DFT results

clean Co(0001), surface Co atom (bonded to 9 Co, and to S of the adsorbate; 0.1 Å above the adsorbate-free surface's top heavy atom; one of 2 alike) beside intact adsorbed BuSH, adsorbed at an areal density of 1.19/nm² by RPBE ΔSCF on r2SCAN+rVV10 geometries (remark: its lab check passed, but had no case like this; its calibration, in a metal, may not carry over; at best metastable, as a reacted form is lower; about the mean of a spin-split line) => Co 2p3/2 core-level binding energy relative to E$_{F}$ (calibrated against one experimental peak) 778.16 eV